Within r2SCAN meta-GGA, Al$_{2}$CO (aluminium monoxycarbide) (space group I$\bar{4}$2d) is found to have a powder d of 1.11 pm/V, a largest d with pump and harmonic polarised alike of 1.52 pm/V and a Miller ratio of 0.016 pm/V.
Within r2SCAN meta-GGA, CuAuAl2O4 (space group P-6m2) is found to have a powder d of 0.14 pm/V, a largest d with pump and harmonic polarised alike of 0.20 pm/V and a Miller ratio of 0.001 pm/V.
Within r2SCAN meta-GGA, K$_{2}$ZnGe$_{2}$O$_{6}$ (space group C222$_{1}$) is found to have a powder d of 0.05 pm/V, a largest d with pump and harmonic polarised alike of 0.06 pm/V and a Miller ratio of 0.008 pm/V.
Within r2SCAN meta-GGA, GaAl$_{2}$N$_{3}$ (space group Cc) is found to have a powder d of 1.41 pm/V and a largest d with pump and harmonic polarised alike of 1.95 pm/V.